Simulation summary

Within r2SCAN+rVV10, Sn3IrS8 (C2/m) is found to have a band centre from the Fermi level (filled shells, S 3p) of -2.65 eV. Within r2SCAN+SOC, K2NiF4-type ZrSr₂O₄ is found to have a valence spin splitting of 0.00 meV, a valence spin splitting coefficient α of 0.00 eV Å, a conduction spin splitting of 0.00 meV and a conduction spin splitting coefficient α of 0.00 eV Å. Within HSE06, monoclinic PtPdCl₆ (No. 12) is found to have a theoretical least direct gap of 2.00 eV, a theoretical band gap with spin-orbit coupling of 1.78 eV and a theoretical least direct gap with spin-orbit coupling of 2.06 eV. Within r2SCAN, orthorhombic InBa (No. 51) is found to have a plasma frequency of 3.38 eV, a rms Fermi velocity of 6.14 ×10⁵ m/s, a resistivity times mean free path of 27.4 ×10⁻¹⁶ Ω m², a lowest plasma frequency of 1.95 eV, a highest plasma frequency of 5.01 eV and a resistivity times mean free path along best axis of 12.6 ×10⁻¹⁶ Ω m². VTe4 (P4/mcc) was studied in r2SCAN+rVV10, where its sizes of spin moments (with spin-orbit coupling, V) equals 1.82 μB. monoclinic InTl₃Rb₂Cl₆ (No. 12) was studied in r2SCAN+rVV10 shifted to the HSE06 gap, where its onset of direct absorption at 1 per μm equals 3.23 eV, its theoretical onset above band gap equals 0.04 eV, its onset of direct absorption at 10 per μm equals 4.01 eV, its direct absorption at 589 nm equals 0.00 per μm and its efficiency of an ideal solar cell 0.5 μm thick by direct absorption equals 2.6 %. Ba2Mg15Zn2 (R-3m) was studied in r2SCAN, where its volume equals 25.5 Å³ per atom. Within r2SCAN, Rb3Sc(PO4)2 (P-3m1) is found to have a theoretical least direct gap of 4.87 eV.